{"formula": "Si dangling bond (backed by three C) with N in place of the Si near the interface of nitrided SiO2 on the polar faces of 4H-SiC", "case": "0.7 Å into the 4H-SiC from interface 1, the Si face, (0001), of 4H-SiC against nitrided SiO2", "xc": "HSE", "remark": "one site in one model", "net spin magnetic moment in charge state +1 [μB]": 1, "minimum bond length at the N atom (N–C bond), charge state +1 [Å]": 1.525, "IAO atomic charge of N for the defect in charge state +1 [e]": 0.00, "largest atomic Hirshfeld spin population, on N, charge state +1 [μB]": 0.45}
{"formula": "substitutional P on the Si site with added H near the Si4O5N2/Si(001) interface", "case": "7.7 Å into the Si from interface 1", "xc": "HSE", "remark": "one site in one model; its depth differs with its charge", "net spin magnetic moment in charge state +2 [μB]": 0.00}
{"formula": "Ge vacancy near the interface of pseudomorphic Si on Si0.75Ge0.25(001)", "case": "2.1 Å into the Si0.75Ge0.25 from interface 1, at a site bonded to 4 Si", "xc": "HSE", "remark": "one site in one model", "net spin magnetic moment in charge state -2 [μB]": 0.00, "closest Si–Si distance across the vacancy at charge -2 [Å]": 2.59}
{"formula": "interfacial O-vacancy–NH complex at the orthorhombic HfO2(100)/amorphous SiO2 interface", "case": "0.3 Å into the orthorhombic HfO2 from interface 1", "xc": "HSE", "remark": "one site in one model; the passivant doesn't stay bonded at the defect; its depth differs with its charge", "net spin magnetic moment in charge state +3 [μB]": 1, "largest atomic Hirshfeld spin population, on N, charge state +3 [μB]": 0.56}